Computed values

NH3-assisted hydrolysis of the Si–O bond in the SiO2 cluster model Si(OSiH3)(OH)F-OSiH3 in aqueous solution, 3 added explicit waters, c(etchant) = 1 mol/L, along the associative path; LC-ωPBE-D3(BJ)/SMD//B3LYP-D4 (remark: this method missed its lab check); Gibbs energy of the reactant complex relative to the separated reactants (25 °C) 2.4 kJ/mol; Gibbs energy of the first transition state relative to the separated reactants (Si-O forms and H transfer, 25 °C) 46.8 kJ/mol; Gibbs energy of the intermediate relative to the separated reactants (adduct, 25 °C) 5.2 kJ/mol; Gibbs energy of the second transition state relative to the separated reactants (Si-O breaks, 25 °C) 49.5 kJ/mol; Gibbs energy of the product complex relative to the separated reactants (25 °C) 10.4 kJ/mol
AlN, (Be(Al)–Be(Al)) defect complex, charge -1, spin 1/2, about Cs symmetry, nucleus: N with 4 Al at 1.88 to 1.91 Å, 2.89 Å from the atom with the most spin, mean of 2 alike; HSE06; principal ¹⁴N hyperfine value (smallest in size) 1.58 MHz; principal ¹⁴N hyperfine value (middle in size) 1.62 MHz; principal ¹⁴N hyperfine value (largest in size) 7.11 MHz; core-polarization part of the isotropic ¹⁴N hyperfine coupling -1.65 MHz
P-4m2 phase of GaAlAs2 in which cadmium substitutes for 12.5% of the gallium atoms (1.4×10²¹ dopants per cm³), neutral dopants arranged periodically in an ordered alloy, fixed undoped r2SCAN cell, without spin-orbit interaction; r2SCAN (remark: not checked against measurements); energy of the conduction valley at Γ relative to the band edge (undoped host) 0.074 eV; change on doping in the energy of the conduction valley at Γ relative to the band edge 0.017 eV; energy of the conduction valley at 0.94 of the way from Γ to M relative to the band edge (undoped host) 0.303 eV; change on doping in the energy of the conduction valley at 0.94 of the way from Γ to M relative to the band edge -0.072 eV
TaN(001)/a-SiO2/TaN(001) stack with 4.0 extra O atoms per nm², Si atom (bonded to 3 O at 1.65 to 1.70 Å and 1 Si at 2.41 Å; 1.2 Å from the defect's centre; 5.1 Å into the amorphous SiO2 from the electrode's outer plane) at an O vacancy (3.9 Å into the amorphous SiO2 from the electrode's outer plane) in a stack; r2SCAN ΔSCF (remark: atoms' shifts narrowly missed their lab check; one small model of the interface; the oxide's binding energies are probably too high); core-level Si 2p binding energy (from the Fermi level, calibrated to one measured line) 102.42 eV
hexagonal MoP (P-6m2, hexagonal), Ge(P) center, Δμi ≤ 0 and vacancy E_f ≥ 0 as the only bounds on the rich limits, no limits from other compounds; PBEsol on r2SCAN geometries (remark: not checked against measurements); solution energy (Mo-rich, Ge from bulk Ge) -0.24 eV; solution energy (P-rich, Ge from bulk Ge) 1.29 eV
thermal Ru ALD on Ru(0001) with Ru(hfac)2(CO)2 as the precursor and N2H4 as the co-reactant, doses: 10 Pa for 2 s then 100 Pa for 10 s, with 5 s purges, hfac: hexafluoroacetylacetonate; a mean-field microkinetic model on optB88-vdW//rev-vdW-DF2 (worse than guessing on published processes) (remark: this model missed its lab check; the model has no sink for the precursor's carbon, so any that stays limits growth; self-limited growth); net Ru growth per cycle (300 °C) 0.44 atoms/nm²; net Ru growth per cycle (400 °C) 0.56 atoms/nm²
C on Si's site near the interface of nitrided SiO2 on the polar faces of 4H-SiC, 0.9 Å into the amorphous SiO2 from interface 2, the C face, (000-1), of 4H-SiC against nitrided SiO2, at a site bonded to 1 C + 3 O; TASK (remark: one site in one model; a metastable level in HSE06; includes a wider rearrangement of the stack; its depth differs with its charge; the same calculation in HSE06 missed its lab check); transition level above valence band of 4H-SiC (-1/-2) 1.55 eV
neutral Hf atom interacting with a neutral Hg atom in vacuum, energy: CM frame, scattering: classical, potential: repulsive part, state: lowest found; scalar-relativistic ωB97M-V (remark: not checked against measurements); momentum-transfer cross section (at 100 eV) 5.66 Å²; momentum-transfer cross section (at 300 eV) 3.71 Å²; momentum-transfer cross section (at 1000 eV) 2.21 Å²; momentum-transfer cross section (at 3000 eV) 1.30 Å²
amorphous In-Ga mixed oxide with a molar In-to-Ga ratio of 1:5, In atom (bonded to 6 O; 3.29 Å from the defect) at interstitial H (charge +1; as a hydroxyl; nearest metals Ga at 2.3 Å, Ga at 2.5 Å, Ga at 2.6 Å, Ga at 2.7 Å and Ga at 2.9 Å); r2SCAN (remark: such values missed their lab check, which had only other elements; a learned potential made the glass); quadrupole coupling C_Q of ¹¹⁵In 216 MHz; field-gradient asymmetry η 0.61
HfZrO4 (Cmmm, orthorhombic), Ca(Hf) center, at the chemical-potential limit giving the lowest formation energy, Δμ(Ca) = -5.74 eV, Δμ(Hf) = -9.21 eV (elemental references); r2SCAN with HSE06 band edges (remark: the host itself is unstable; the chemical potentials are unsure; not checked against measurements); formation energy with Fermi level at valence band top (charge -2) 5.20 eV; formation energy with Fermi level in mid gap -0.10 eV
In-Ga-Zn oxide (amorphous, 3:1:2 metal atomic ratio), Ga atom (bonded to 4 O; 3.38 Å from the defect) at an O vacancy with one H 2.8 Å away (charge -1; as H on metal; the missing O was bonded to 2 In, 1 Ga and 1 Zn; the metals nearest to the vacant site are In at 1.5 Å, In at 2.1 Å, Zn at 2.2 Å, Ga at 2.2 Å and Ga at 3.4 Å); r2SCAN (remark: such values missed their lab check; a learned potential made the glass; metals trap two of the electrons, and in HSE06 such forms are almost never as stable as charge +1); quadrupole coupling C_Q of ⁷¹Ga 22.6 MHz; field-gradient asymmetry η 0.37
InGaZnO4 (amorphous, 6.9 surface OH per nm²), C atom (bonded to 2 H, N and C; C-N 1.50 Å, C-C 1.52 Å; one of 2 alike) of intact adsorbed SiH2(NEt2)2, coverage = 0.43/nm2; r2SCAN ΔSCF on r2SCAN+rVV10 geometries (remark: not checked against measurements; one small patch, and a learned potential made the glass; the surface is metastable, as it has a lower form; at best metastable, as a reacted form is lower; a bond of the surface opens); core-level C 1s binding-energy shift (relative to C bonded to 2 H, N and C in gaseous SiH2(NEt2)2) -0.84 eV; initial-state part of the C 1s shift (relative to C bonded to 2 H, N and C in gaseous SiH2(NEt2)2) 0.20 eV; final-state (screening) part of the C 1s shift (relative to C bonded to 2 H, N and C in gaseous SiH2(NEt2)2) -1.04 eV
homogeneous gas-phase reaction in which Si(CH3)3(N(CH3)2) exchanges a ligand with SiCl(CH3)3 to yield SiCl(CH3)2(N(CH3)2) and Si(CH3)4; PBE0-D3(BJ)//ωB97X-D3(BJ) (remark: not checked against measurements); transition-state enthalpy at 298 K (relative to the separated reactants, singlet path, step 2 of 2) 195.8 kJ/mol
H loss from AlH(CH3)2* to give Al(CH3)2* and H* on the Al-terminated (100) facet of RuAl already carrying 14.9 Al adatoms per nm², 1.07 nm² of surface per periodic cell; r2SCAN+rVV10//rev-vdW-DF2 (remark: this method puts whole depositions too far uphill; the layer is metastable); reaction energy (each species adsorbed separately) 0.14 eV
rutile TiO2 (P42/mnm, tetragonal), Rh(Ti) center, charge 0, spin 1/2, about C2h symmetry, nucleus: Ti with 6 O at 1.92 to 1.99 Å, 3.58 Å from the atom with the most spin, mean of 4 alike; r2SCAN on HSE06 geometries (remark: hardly checked against measurements for such a metal; in a test radical the isotropic part was over 25% off the all-electron value); isotropic ⁴⁷Ti hyperfine coupling a 0.93 MHz; axial ⁴⁷Ti hyperfine coupling b (A∥ = a + 2b) -0.07 MHz
polar Pca2₁ Hf0.5Zr0.5O2 with cation-site Sc and anion-site H fractions of 6.25% and 3.12% respectively, fully relaxed, one Hf15Zr15Sc2O62H2 special quasirandom structure (SQS), single-domain, x_1 along the long axis and x_3 along P, with P referenced to fluorite; LDA (remark: not checked against measurements); piezoelectric constant e33 -1.47 C/m²; piezoelectric constant e31 -1.10 C/m²; piezoelectric constant e32 -1.45 C/m²; piezoelectric constant e15 -0.16 C/m²; piezoelectric constant e24 0.66 C/m²